DFT results

bare W(110) versus amorphous SiO2 with 4.1 OH per nm², initial uptake of isopropoxodimethylaluminium after the inhibitor bis(dimethylamino)dimethylsilane (100 Pa; a full layer wherever it stays), precursor at 10 Pa by transition-state theory on rev-vdW-DF2//r2SCAN+rVV10 (no better than guessing on published processes) (remark: this method missed its lab check on sticking probabilities; first steps on ideal surfaces, not a film's selectivity; one patch of a glass that a learned potential made; the reference surface relaxed to a lower form; the slab has a lower form; this approach missed its lab check on selectivity; uptake on SiO2 is rough; uptake on W(110) is rough) → log10 of the uptake rate on W(110) over that on SiO2 (150 °C) -8.6